Simulation summary

crystal; space group; system; theory; remark; biaxial strain coefficient of the formation energy ((001) plane, tensile strain positive) in charge state -1, Fermi energy at the valence-band maximum [meV/%]; strain sensitivity of the defect formation energy under [100] uniaxial tensile stress, signed minimum over orientations (q = -1, Fermi level at VBM) [meV/%]; max ∂E_form/∂ε for [100] uniaxial stress, tension positive, maximum taken over orientations, charge state q = -1, ε_F = VBM [meV/%]
α-quartz SiO₂; P3₂21, trigonal; Hf_Si–Oᵢ center, in its lowest form at each charge; DD-r2SCAN; "the supercell may bias an open shell's anisotropy; not checked against measurements"; -131; -98; -3